Computed values

PET-OMAD-S (machine-learned potential) predicts that Ca3PClBr2 (P4/mmm) has an elastic constant C44 of 19.04 GPa, a ν (Hill average) of 0.215, a longitudinal sound speed in the polycrystalline material of 4.928 km s⁻¹, a transverse wave speed c_T in a polycrystalline solid of 2.969 km s⁻¹ and a Debye temperature from elastic constants of 325.6 K.

DFT (PBEsol) predicts that tetragonal Ni15Sn4Sb (P4/mmm, no. 123) has an elastic constant C44 of 106.6 GPa and a ν (Hill average) of 0.296.

MACE-MPA-0 (machine-learned potential) predicts that rhombohedral InSbO3 (R3m, no. 160) has an elastic constant C44 of 8.72 GPa, a ν (Hill average) of 0.389, a longitudinal sound speed in the polycrystalline material of 3.834 km s⁻¹, a transverse wave speed c_T in a polycrystalline solid of 1.636 km s⁻¹ and a Debye temperature from elastic constants of 216.0 K.

PET-OMat-S (machine-learned potential) predicts that tetragonal Ti4Pd4Au3 (I4/mmm, no. 139) has an elastic constant C44 of 64.71 GPa and a ν (Hill average) of 0.367.

SevenNet-l3i5 (machine-learned potential) gives rhombohedral V3Cr4 (R3m, no. 160) an elastic constant C44 of 61.32 GPa, a ν (Hill average) of 0.374, a longitudinal sound speed in the polycrystalline material of 6.839 km s⁻¹, a transverse wave speed c_T in a polycrystalline solid of 3.071 km s⁻¹ and a Debye temperature from elastic constants of 447.5 K.

MACE-MPA-0 (machine-learned potential) gives rhombohedral Y3Ag2Al7 (R-3m, no. 166) an elastic constant C44 of 44.27 GPa and a ν (Hill average) of 0.259.

PET-OMat-S (machine-learned potential) gives trigonal InAl3As3Sb (P3m1, no. 156) an elastic constant C44 of 25.89 GPa, a ν (Hill average) of 0.269, a H_V (empirical estimate) of 4.571 GPa, a longitudinal sound speed in the polycrystalline material of 4.761 km s⁻¹, a transverse wave speed c_T in a polycrystalline solid of 2.676 km s⁻¹ and a Debye temperature from elastic constants of 296.9 K.

PET-OMAD-S (machine-learned potential) predicts that tetragonal YPt2GaSi (P4/nmm, no. 129) has an elastic constant C44 of 58.28 GPa, a ν (Hill average) of 0.405, a longitudinal sound speed in the polycrystalline material of 3.997 km s⁻¹, a transverse wave speed c_T in a polycrystalline solid of 1.598 km s⁻¹ and a Debye temperature from elastic constants of 208.3 K.